KCsTe in Pbca, orthorhombic; r2SCAN; mass density: 3.66 g/cc; crystal binding energy relative to isolated atoms: 2.50 eV atom⁻¹
TaCs3Te4 in P-421c, tetragonal; PBE; mass density: 4.44 g/cc; energy relative to competing phases: -68 meV atom⁻¹; crystal binding energy relative to isolated atoms: 3.33 eV atom⁻¹
Ni4NbSb in F-43m, cubic; PBE; mass density: 9.27 g/cc; energy relative to competing phases: 191 meV atom⁻¹; crystal binding energy relative to isolated atoms: 4.89 eV atom⁻¹; density of states at the Fermi energy: 1.08 per eV per atom
FrSb3F10 in Cm; r2SCAN+rVV10; mass density: 4.85 g/cc; energy relative to competing phases: 38 meV atom⁻¹